Computed values

When GeSe2 (C222, orthorhombic) is calculated with r²SCAN+D3(BJ), the cell volume per atom is 26.1 Å³ per atom.
We ran PBEsol on RaCd2Sb2 (P-3m1, trigonal) (at 4 gigapascals) (remark: without LO-TO splitting) and found that its highest optical phonon frequency at Γ is 157 cm^-1.